| compound | case | functional | remark | harmonic wavenumber (intensity-weighted mean) [cm-1] |
|---|---|---|---|---|
| hydroxylated α-cristobalite SiO₂(101) (single silanols, 4.9 OH/nm²) | band of the antisymmetric C-H stretch of CH3 bonded to N (the higher in wavenumber of 2 such; 5 modes per cell) at the reacting site after the step Mg-O-H* + Hf(NMe2)4 → Mg-O-Hf(NMe2)3* + HNMe2 (earlier: MgCp2 binds at O-H and loses Cp as CpH, then H2O replaces the grafted group's Cp with OH, releasing CpH), 1.6 nm² supercell | DFT-PBEsol | such values missed their lab check in r2SCAN+rVV10; the product may have lower forms | 2996 |